| Crystal | Symmetry | Case | Functional | Remark | Result | experiment |
|---|---|---|---|---|---|---|
| Al₂HgS₄ | I4̄ | Ge_Al (site 2 of 2), 1-in-16 replacement | PBEsol+D3(BJ) | doubtful: it includes the strain energy of another functional's geometry | ΔE_sub 2.86 eV | - |
| BiSnSe | P3m1 | In_Bi (next to 3 Bi and 3 Se), 1-in-8 replacement | r2SCAN+rVV10 | - | ΔE_sub 0.23 eV | - |
| ordered GaAs₀.₇₅Sb₀.₂₅ | I4̄2m | neutral Ga_As (site 1 of 2), 40-atom supercell | r2SCAN | - | mean radial shift ⟨Δr⟩ of the defect's first neighbours (negative if inward) -0.019 Å; displacement d_max of the most displaced host atom 0.089 Å | - |
| Heusler AlRh₂Mn | - | Cr_Mn, 1-in-8 replacement | BEEF-vdW | - | average DOS within approximately ±0.4 eV of the Fermi level 0.565 states/eV per atom; spin polarization near the Fermi level 75.68 %; total spin magnetic moment of the cell 31.53 μ_B; maximum local spin moment 3.482 μ_B | - |
| Zr₃Y₄O₁₂ | P1̄ | Hf_Zr (site 2 of 2), 1-in-6 replacement | BEEF-vdW | doubtful: it includes the strain energy of another functional's geometry | ΔE_sub -0.32 eV | - |
| Cd2Zn5Te7 | R3m | neutral Te vacancy (site 4 of 7), 42-atom cell, from the pure elements | r2SCAN | - | ΔEf 2.44 eV | - |
| Pd₃FeTi₄ | P4/mmm | (110) surface plane, thickness t = 6.0 Å | LDA | - | work function Φ 3.97 eV | - |
| VB | Pnma | - | PET-OMat-S (machine-learned potential) | - | enthalpy of formation -0.83 eV per atom | VB (Cmcm): formation enthalpy = -33.1 kcal/mol (298 K) |
| Y₆CaSe₈ | Fm3̄m | - | r2SCAN | doubtful | average DOS within approximately ±0.4 eV of the Fermi level 0.402 states/eV per atom | - |
| Sc6Zn5Sn | Cmmm | (010) surface, 14.2 Å film | r2SCAN+rVV10 | - | work function Φ 3.85 eV | - |
| ordered TiVGe₀.₅Si₀.₅ | P4mm | neutral Ge_Ti (next to 4 Ge and 1 Si), 24-atom cell, chemical potentials of the pure elements | r2SCAN | - | ΔEf 3.79 eV | - |
| AlCdAsSe | R3m | (112̄0) surface plane, thickness t = 4.1 Å | r2SCAN | - | specific surface energy 0.45 J/m2 | - |